DFT results

crystal	symmetry	functional	ΔEf [eV atom⁻¹]
BeZn4Se3Te2	Imm2	PET-OMat-S (machine-learned potential)	-0.58